Computed values

The reaction RuO4 → RuO3* + O* at a full inhibitor layer of butyltrihydroxysilane (bound by Si(nBu)(OH)3 → SiC4H11O3* + ½ H2; 5.1 per nm²) on bare Ru(0001) (1.57 nm² cell, gas at 10 Pa) was studied in transition-state theory on rev-vdW-DF2//r2SCAN+rVV10 (remark: not checked against measurements; from a constrained structure, not a true saddle; other bonds change too; the adsorbed precursor is ionized, so this holds only at about one per cell; with estimated vibrations), where its base-10 logarithm of the per-site net rate in s⁻¹ at 150 °C, assuming no competing reactions equals 4.3, its base-10 logarithm of the per-site net rate in s⁻¹ at 250 °C, assuming no competing reactions equals 4.3 and its base-10 logarithm of the per-site net rate in s⁻¹ at 350 °C, assuming no competing reactions equals 4.2.
The reaction O-H* + Si2H6 → O-SiH3* + SiH4 on amorphous HfO₂ surface with an OH density of 6.7 nm⁻² (surface cell area 1.19 nm², p = 10 Pa) was studied in transition-state theory on rev-vdW-DF2//r2SCAN+rVV10 (remark: this method missed its lab check on sticking probabilities; one patch of a glass that a learned potential made; with estimated vibrations), where its log10(k/s⁻¹) from the adsorbed state at 250 °C equals 1.8.
The reaction O-H* + Ru(acac)3 → O-Ru(acac)2* + Hacac (Ru(acac)3 = tris(acetylacetonato)ruthenium) on m-ZrO₂(-111) hydroxylated with 4.5 bridging OH nm⁻² (surface cell area 1.33 nm², p = 10 Pa) was studied in transition-state theory on optB88-vdW//r2SCAN+rVV10 (remark: r2SCAN+rVV10 missed its lab check on sticking probabilities; a lower, reacted state exists; an upper limit; crowded by its periodic images), where its base-10 logarithm of the per-site net rate in s⁻¹ at 150 °C, assuming no competing reactions equals 2.2, its base-10 logarithm of the per-site net rate in s⁻¹ at 250 °C, assuming no competing reactions equals 1.2, its base-10 logarithm of the per-site net rate in s⁻¹ at 350 °C, assuming no competing reactions equals 0.3 and its base-10 logarithm of the per-site net rate in s⁻¹ at 450 °C, assuming no competing reactions equals -0.3.
The reaction C4H7O* + H2O → butanal + OH* at a full inhibitor layer of butanal (bound by butanal → C4H7O* + ½ H2; 6.1 per nm²) on bare Co(0001) (1.47 nm² cell) was studied in optB88-vdW//r2SCAN+rVV10 (remark: r2SCAN+rVV10 missed its lab check on layers' densities and losses; a higher saddle may lie on the way), where its apparent barrier (transition state vs. separated reactants) equals 1.34 eV and its highest barrier measured from an on-path minimum equals 0.79 eV.